Computed values

[HSE06 (partly with r²SCAN force constants) + T-matrix and Boltzmann transport] cubic diamond (C), substitutional Cr atom (Cr_{C}), defect conc. 1E20/cm³, zero charge, 2 unpaired e⁻ (remark: the same calculation in r2SCAN missed its lab check; leaves out scattering by the defect's spin or reorientation; from a small supercell, whose images affect the defect strongly): mean phonon-defect scattering rate (4 THz) = 1.7 ns⁻¹, mean phonon-defect scattering rate (6 THz) = 61 ns⁻¹, mean phonon-defect scattering rate (8 THz) = 270 ns⁻¹, mean phonon-defect scattering rate (12 THz) = 64 ns⁻¹, mean phonon-defect scattering rate (16 THz) = 150 ns⁻¹, mean phonon-defect scattering rate (24 THz) = 120 ns⁻¹
[PBEsol] perovskite SrTiO3:Hf (1 Hf_Ti per 4 f.u.), P1 phase, (110) film, biaxial strain of -2%, a ≤ b in pseudocubic notation (remark: the same calculation in r2SCAN+rVV10 missed its lab check; for one orientation of the dopants; the cell is polar, so this may be a frozen ferroelectric's response; r2SCAN+rVV10 missed a lab check of how strain shifts anatase's soft mode; omits the quantum motion that keeps real SrTiO3 non-polar): soft-mode frequency along a = 51 cm-1, soft-mode frequency along b = 145 cm-1, soft-mode frequency along c = 64 cm-1, soft-mode share of the ionic permittivity along a = 0.11, soft-mode share of the ionic permittivity along b = 0.13, soft-mode share of the ionic permittivity along c = 0.87
[r²SCAN+rVV10] Si0.5Ge0.5(100)-(2×1), with one F on each dimer atom, etch step (*Ge)2(*SiF)GeF + H(g) → (*Ge)2GeHF + *SiF• (H• breaking the Ge-Si dimer bond, from the Ge side), 1.22 nm² surface cell (remark: one random arrangement of the alloy): zero-point correction to the reaction energy (from the separated reactants to the product) = 0.18 eV
[r²SCAN] Sb-substituted Si3Ge (P-4m2, 2.08% of Si atoms replaced, dopant density 7.5×10²⁰ cm⁻³), ordered alloy, periodic array of neutral dopants, site beside 2 Si and 2 Ge, at the undoped r2SCAN lattice, site symmetry mm2, no spin-orbit coupling (remark: not checked against measurements; another form is close in energy, and other methods may prefer it): number of free electrons per dopant = 1
[r²SCAN] wurtzite Zn0.67Mg0.33O with substitutional Li on 4.17% of cations, charge-compensated by O vacancies on 2.08% of the O sublattice, zero pressure, one Zn30Mg16Li2O47 SQS (remark: the same calculation in r2SCAN+rVV10 missed its lab check): optical permittivity perpendicular to c = 3.56, optical permittivity along c = 3.63
[r²SCAN] B1-phase GaN with Sc occupying 33.3% of cation sites, zero pressure, one Ga32Sc16N48 SQS (remark: the same calculation in r2SCAN+rVV10 missed its lab check): energy relative to the wurtzite phase = 420.9 meV per formula unit
[HSE06] interstitial O near the interface of amorphous HfO2 on amorphous InGaZnO4, 1.4 Å into the amorphous InGaZnO4 from interface 1, bonded to 1 O at charge +2, bonded to 1 Ga + 3 Zn at charge -2 (remark: one site in one model; a metastable level; the glass itself may hold the carrier; includes a wider rearrangement of the stack; the defect moves or rebonds away from this site; not converged with the cell's size; this method missed its lab check; includes rebonding): mass-weighted displacement ΔQ between the charge states (+2/+1) = 20.9 amu^½ Å
[PBEsol (partly with r²SCAN force constants) + T-matrix and Boltzmann transport] c-In2O3, interstitial Mg atom (Mg_{i}), 1E20 defects/cc, defect charge +2, free-carrier scattering off (remark: the same calculation in r2SCAN missed its lab check on dopants that give free carriers; the defect's scattering is probably a little low): lattice thermal conductivity at 300 K (with only the defect's force-constant change, as if it had no mass) = 11.0 W/(m K)